DFT results

Within DFT-LDA, monoclinic Ta2O5 [Cm] is found to have a conduction-band effective mass of 2.43 m0. Within PET-OMat-S (machine-learned potential), trigonal Hf2PbSiO8 [P3m1] (under 8 GPa) is found to have an average volume per atom of 25 A^3/atom. Within PW91, TaZrSi2 [R-3m] is found to have a density of states at the Fermi energy of 0.631 states/eV per atom and a mean Fermi speed of 4.959 10⁵ m/s. Within DFT (PBE), trigonal BiSnCuNi [P3m1] is found to have a calculated density of 9.479 g/cm3, an average nearest-neighbor distance ⟨dNN⟩ of 2.607 Å, an a-axis length of 4.185 Å, a unit-cell parameter c of 5.197 Å and a mean bond length between the Ni site and its 8 nearest neighbours of 2.672 Å. Within SCAN, HfRhGe [P-62m] (at 8 GPa) is found to have a density of states within about 0.2 eV of the Fermi energy of 0.563 states/eV per atom. orthorhombic ordered Ba0.5Sr0.5TiO3 [Amm2] was studied in DFT (PBE), where its a-axis length equals 3.957 Å, its b-axis length equals 7.919 Å, its unit-cell parameter c equals 8.254 Å, its calculated density equals 5.349 g/cm3, its average nearest-neighbor distance ⟨dNN⟩ equals 2.074 Å and its minimum distance from Ba to its nearest neighbors equals 2.774 Å. cubic BaHF [F-43m] was studied in SevenNet-l3i5 (machine-learned potential), where its lowest Γ-point phonon frequency excluding acoustic modes (imaginary reported as negative) equals 178.6 cm-1. monoclinic ordered Ge0.25Si0.75 [P2/m] (uniaxial [100] strain of +1%, laterally clamped) was studied in DFT (PBE), where its strain energy equals 1.241 meV atom⁻¹ and its uniaxial stress (+ tensile, − compressive) equals 1.868 GPa. Within DFT (PBEsol), CrMoC2 [Pmm2] is found to have a density of states within about 0.2 eV of the Fermi energy of 0.284 states/eV per atom and a mean Fermi speed of 4.030 10⁵ m/s. Within HSE06@PBE, zinc-blende ZnS ((001) biaxial strain, ε = +3%) is found to have a calculated minimum direct band gap of 2.912 eV. Experiment gives unstrained ZnS (sphalerite, F-43m) a band gap of 3.6 eV. Within PET-OMat-S (machine-learned potential), orthorhombic Co6Rh [Cmcm] is found to have a lowest Γ-point phonon frequency excluding acoustic modes (imaginary reported as negative) of -73.68 cm-1. tetragonal TlCuBa2O5 [P4/mmm] was studied in PBE+D3 (remark: doubtful), where its density of states within about 0.2 eV of the Fermi energy equals 0.595 states/eV per atom. Within PW91, hexagonal ZnGeN2 [P-6m2] (under 0.5 GPa) is found to have a density of states within about 0.2 eV of the Fermi energy of 0.391 states/eV per atom. A sheet of C (in-plane εxx = εyy = +0.5%) was studied in TPSS, where its strain energy equals 1.387 meV atom⁻¹ and its mean in-plane 2D stress (positive = tensile) equals 2.028 N/m. Within PET-MAD-S 1.6 (machine-learned potential), trigonal Al3Ga2InP6 [P31m] is found to have a Hill shear modulus of 44.97 GPa, an isotropic Young's modulus in the Voigt–Reuss–Hill (VRH) scheme of 113.2 GPa, an elastic stiffness coefficient c11 of 143.8 GPa, an elastic stiffness coefficient c12 of 53.21 GPa, an elastic stiffness coefficient c13 of 35.10 GPa and an elastic stiffness coefficient c33 of 167.8 GPa. Within PET-MAD-S 1.6 (machine-learned potential), monoclinic ordered PdTe0.5Se0.5S [Pc] (+3.6% [001] uniaxial strain) is found to have an average volume per atom of 24 A^3/atom. Within DFT (PBE), monoclinic PdTeSe [C2/m] (-0.75% [010] uniaxial strain) is found to have an average volume per atom of 23 A^3/atom. Within DFT (PBE), rhombohedral ZnGaInO4 [R3m] ((0001) biaxial strain, ε = -0.75%) is found to have an a-axis length of 3.331 Å, a unit-cell parameter c of 26.29 Å, a calculated density of 6.190 g/cm3, an average nearest-neighbor distance ⟨dNN⟩ of 2.005 Å, a minimum distance from O to its nearest neighbors of 1.923 Å and a d_max from O to its first coordination shell of 2.212 Å. In experiments on ZnGaInO4 (R-3m), the density is 6.1 g/cm³ (single crystal, epitaxial film, X-ray reflectivity). trigonal Ga6P5As [P3m1] ((0001) biaxial strain, ε = -1%) was studied in DFT (PBE), where its calculated minimum direct band gap equals 1.073 eV. Within DFT (PBE), trigonal ScGe2SbTe5 [P3m1] ((0001) biaxial strain, ε = -0.5%) is found to have a hole conductivity effective mass (directional harmonic mean) of 0.126 m0. Within PET-OMat-S (machine-learned potential), trigonal WTi4CN4 [P3m1] is found to have a B0 of 266 GPa. Within r²SCAN+rVV10, rhombohedral VS2 [R3m] is found to have a density of states within about 0.2 eV of the Fermi energy of 0.246 states/eV per atom, a mean Fermi speed of 1.930 10⁵ m/s, a DOS spin polarization near EF of -52.61 % and a max. atomic spin moment ms of 0.945 Bohr magnetons. monoclinic ordered SnS1.5Se0.5 [Cm] was studied in MACE-MPA-0 (machine-learned potential) (remark: doubtful: it includes the strain energy of another functional's geometry), where its total energy with respect to the Cm configuration with 33% unlike-atom pairs equals 1.176 meV atom⁻¹. Within r²SCAN+rVV10, chalcopyrite InAgS2 [I-42d] (biaxially strained by -3% in the (110) plane, cell otherwise fixed) is found to have a calculated band gap of 0.8 eV. Measurements on unstrained InAgS2 (chalcopyrite, I-42d) find a band gap of 1.9 eV.